CuIrGa2 intermetallic in Fm-3m by optB88-vdW (remark: doubtful: it includes the strain energy of another functional's geometry) -> ΔEf -0.08 eV/atom
calcium iridium aluminum silicide Ca2Ir2AlSi in P4mm by WC -> electronic DOS in a window of about ±0.2 eV centered on the Fermi energy 0.473 states/eV per atom
silver(II) sulfate in P-1, ε_biax = +1.5% in the (010) plane by r2SCAN -> electronic DOS in a window of about ±0.4 eV centered on the Fermi energy 0.314 states/eV per atom, strain energy 0.693 meV per atom, mean in-plane stress σ∥ (positive = tensile) 0.529 GPa
Ba2CdCu intermetallic in R3m by r2SCAN -> ΔEf -0.14 eV/atom
B2NP in P-4m2, ε_biax = -1.2% in the (110) plane by r2SCAN -> lowest zone-center optical phonon frequency (negative if imaginary) 270.9 cm^-1, isotropic average of the lattice thermal conductivity tensor at 300 K 96.77 W/m-K, lattice thermal conductivity κ⊥ (normal to c) at 300 K 105.1 W/m-K, lattice thermal conductivity κL along c at 300 K 80.06 W/m-K, direction-averaged lattice contribution to the thermal conductivity at 300 K with every element isotopically pure 102.8 W/m-K
Y4BNS2 in P2/m by rVV10 -> electronic DOS in a window of about ±0.2 eV centered on the Fermi energy 0.201 states/eV per atom
lanthanum hafnium carbide LaHfC in Pmmn by PBEsol -> bulk resistivity at room temperature 49.1 μΩ cm
K2S in Fm-3m, +1% uniaxial strain along [111] by WC -> computed E_gap 2.40 eV